DFT results

Zr4CN3 (space group Pm-3m) by PBEsol => average volume per atom 12 Å^3/atom
Ta2Mo3Co3 (space group Amm2) by PBE => average volume per atom 15 Å^3/atom
ScGa2AlO6 (space group R3) by HSEsol => calculated bandgap energy 5.3 eV
Cr2OSeBr2 (space group Pmm2), lattice fixed to that of Cr2OSBr2 by rev-vdW-DF2 => max. atomic spin moment ms 3.031 μB
VMnAl2B2 (space group Amm2) by PBEsol => a-axis length 2.958 Å, b-axis length 3.025 Å, unit-cell parameter c 13.80 Å, calculated density 4.881 g/cm³, average distance from each atom to its closest neighbor 2.043 Å, minimum distance from B to its nearest neighbors 1.725 Å
wurtzite AlN, ε_[11-20] = -1.5%, uniaxial by PBEsol => mean transverse strain ε_trans 0.374 %
FeF3 (space group Pm-3m), +0.8% biaxial strain in the (001) plane by r2SCAN => magnetic moment per atom 1.2 μB per atom
AgCu5AlSn (space group R3m) by PBEsol => average volume per atom 14 Å^3/atom